With rev-vdW-DF2, we obtain for SiF2N(CH3)2 on Si-terminated C54-TiSi2(111) a Bader charge on the adsorbate (net) of -0.56 e, a Δφ on adsorption at 1.36 nm² per adsorbate of -0.26 eV and a highest-frequency harmonic mode of the adsorbate of 3034 cm^-1. With rev-vdW-DF2, we obtain for Ti(N(CH3)2)2NCl adsorbed on N/Ti-terminated TiN(100) a Bader charge on the adsorbate (net) of -1.22 e, a Δφ on adsorption at 1.07 nm² per adsorbate of 0.64 eV and a highest-frequency harmonic mode of the adsorbate of 3054 cm^-1. With r2SCAN+rVV10, we obtain for atomic H adsorbed on bare α-Al2O3(1-102) (coverage 0.82 per nm²) a Bader charge on the adsorbate (net, positive for electron loss) of 0.55 e, an adsorption-induced change in vacuum level, ΔE_vac of 0.26 eV and an unsigned net spin moment of the adsorbate by Hirshfeld population analysis of 0.10 μ_B. With rev-vdW-DF2, we obtain for AlHF adsorbed on Al/Co-terminated CoAl(110) a Bader charge on the adsorbate (net) of 0.57 e, a Δφ on adsorption at 0.91 nm² per adsorbate of 0.43 eV and a highest-frequency harmonic mode of the adsorbate of 1771 cm^-1. With rev-vdW-DF2, we obtain for Al(CH3)3I adsorbed on the Mo(111) surface a Bader charge on the adsorbate (net) of -0.61 e, a Δφ on adsorption at 1.2 nm² per adsorbate of -0.37 eV and a highest-frequency harmonic mode of the adsorbate of 3009 cm^-1. With r2SCAN+rVV10, we obtain for TaCl5 adsorbed at the a-Si3N4 surface with 4.3 nm⁻² NH2 and 4.3 nm⁻² NH (molecular adsorption, coverage 0.86 nm⁻²) (remark: one small patch, and a learned potential made the glass; the surface is metastable, as it has a lower form; a bond of the surface opens) a Bader charge on the adsorbate (net, positive for electron loss) of -0.36 e and an adsorption-induced change in vacuum level, ΔE_vac of 1.87 eV. With r2SCAN+rVV10, we obtain for HBr adsorbate on a hydroxylated monoclinic HfO2(-111) surface with terminal and bridging OH coverages of 2.3 and 2.3 per nm², respectively (molecular adsorption, coverage 0.76 nm⁻²) (remark: at best metastable, as a reacted form is lower in r2SCAN+rVV10) a Bader charge on the adsorbate (net, positive for electron loss) of -0.03 e and an adsorption-induced change in vacuum level, ΔE_vac of 0.14 eV. Calculations on BOC(CF3)(CHC(CF3)(O)) adsorbed on the Rh(111) surface with rev-vdW-DF2 yield a Bader charge on the adsorbate (net) of -0.50 e, a Δφ on adsorption at 1.57 nm² per adsorbate of 0.26 eV and a highest-frequency harmonic mode of the adsorbate of 3064 cm^-1. With rev-vdW-DF2, we obtain for Al(CH3CH(CH2)CH3)(EtCp) adsorbed on Al/Ir-terminated IrAl(110) a Bader charge on the adsorbate (net) of 0.29 e, a Δφ on adsorption at 1.79 nm² per adsorbate of -0.68 eV and a highest-frequency harmonic mode of the adsorbate of 3065 cm^-1. Calculations on Cu(vtms) adsorbed on Cu(111) (vtms: vinyltrimethylsilane, SiC5H12) with rev-vdW-DF2 yield a Bader charge on the adsorbate (net) of 0.21 e, a Δφ on adsorption at 0.9 nm² per adsorbate of -1.02 eV and a highest-frequency harmonic mode of the adsorbate of 3088 cm^-1. With rev-vdW-DF2, we obtain for Co(CO)3 adsorbed on Si-terminated CoSi2(111) precovered with 2.7 Co per nm² (periodic surface cell of 1.12 square nanometres) a Bader charge on the adsorbate (net) of -0.79 e, a change in surface work function after adsorption of 1.00 eV and a highest-frequency harmonic mode of the adsorbate of 1883 cm^-1. With r2SCAN+rVV10, we obtain for Mo(CO)6 adsorbed on a free sheet of graphene (coverage 0.77 per nm², intact) a Bader charge on the adsorbate (net, positive for electron loss) of -0.02 e and a Φ(with adsorbate) − Φ(without adsorbate) of 0.02 eV. With r2SCAN+rVV10, we obtain for CpH adsorbed on Ru(0001), with a full layer of H in fcc hollows (molecular adsorption, coverage 0.99 nm⁻²) a Bader charge on the adsorbate (net, positive for electron loss) of 0.06 e and a Φ(with adsorbate) − Φ(without adsorbate) of -0.37 eV. Calculations on Ru(EtCp)2 adsorbed on bare monoclinic ZrO2(-111) (molecular adsorption, coverage 0.75 nm⁻²) with r2SCAN+rVV10 yield a Bader charge on the adsorbate (net, positive for electron loss) of 0.04 e and an adsorption-induced change in vacuum level, ΔE_vac of -0.76 eV. With rev-vdW-DF2, we obtain for Ta(NH2)_ad on N-term. ε-TaN(10-11) a Bader charge on the adsorbate (net) of 0.68 e, a Δφ on adsorption at 1.12 nm² per adsorbate of -0.58 eV and a highest-frequency harmonic mode of the adsorbate of 3434 cm^-1. With r2SCAN+rVV10, we obtain for HF adsorbed on Ge(100)-(2×1), with one H on each dimer atom (coverage 0.78 per nm², intact) a Bader charge on the adsorbate (net, positive for electron loss) of -0.05 e and an adsorption-induced change in vacuum level, ΔE_vac of 0.04 eV. With r2SCAN+rVV10, we obtain for atomic F adsorbed on GaAs(100)-(2×2), ending in As-S pairs (coverage of 0.78 × 10¹⁴ cm⁻²) (remark: a bond of the surface opens) a Bader charge on the adsorbate (net, positive for electron loss) of -0.76 e, an adsorption-induced change in vacuum level, ΔE_vac of 0.06 eV and an unsigned net spin moment of the adsorbate by Hirshfeld population analysis of 0.06 μ_B. Calculations on CH3CH adsorbed on Si-terminated tetragonal WSi2(112) with rev-vdW-DF2 (remark: the surface itself rearranges) yield a Bader charge on the adsorbate (net) of -1.15 e, a Δφ on adsorption at 1.24 nm² per adsorbate of -0.29 eV and a highest-frequency harmonic mode of the adsorbate of 2988 cm^-1. Calculations on RuH(PF3)2 adsorbed on Al-terminated RuAl(100) with rev-vdW-DF2 yield a Bader charge on the adsorbate (net) of -2.32 e, a Δφ on adsorption at 1.07 nm² per adsorbate of 1.78 eV and a highest-frequency harmonic mode of the adsorbate of 1443 cm^-1. With rev-vdW-DF2, we obtain for Rh(PF3)2 on the mixed aluminum/rhodium-terminated RhAl (110) surface a Bader charge on the adsorbate (net) of -0.95 e, a Δφ on adsorption at 1.01 nm² per adsorbate of 0.46 eV and a highest-frequency harmonic mode of the adsorbate of 842 cm^-1. With rev-vdW-DF2, we obtain for AlHCp adsorbed on Al-terminated Al3Ta(110) a Bader charge on the adsorbate (net) of -0.46 e, a Δφ on adsorption at 1.4 nm² per adsorbate of -0.35 eV and a highest-frequency harmonic mode of the adsorbate of 3129 cm^-1. Calculations on the H2O adsorption complex on clean Co(0001) (molecular adsorption, coverage 1.19 nm⁻²) with r2SCAN+rVV10 yield a Bader charge on the adsorbate (net, positive for electron loss) of 0.02 e, a Φ(with adsorbate) − Φ(without adsorbate) of -0.68 eV and an unsigned net spin moment of the adsorbate by Hirshfeld population analysis of 0.02 μ_B. Calculations on Cp adsorbed on Mo/N-terminated β-Mo2N(001) with rev-vdW-DF2 yield a Bader charge on the adsorbate (net) of -0.77 e, a Δφ on adsorption at 1.08 nm² per adsorbate of -0.36 eV and a highest-frequency harmonic mode of the adsorbate of 3120 cm^-1. Calculations on Mo(NtBu)2(NMe2)2 adsorbed on amorphous SiO2 with 4.1 OH per nm² (molecular adsorption, coverage 0.34 nm⁻²) with r2SCAN+rVV10 (remark: one small patch, and a learned potential made the glass; the surface is metastable, as it has a lower form; at best metastable, as a reacted form is lower in r2SCAN+rVV10) yield a Bader charge on the adsorbate (net, positive for electron loss) of 0.14 e and an adsorption-induced change in vacuum level, ΔE_vac of -0.42 eV.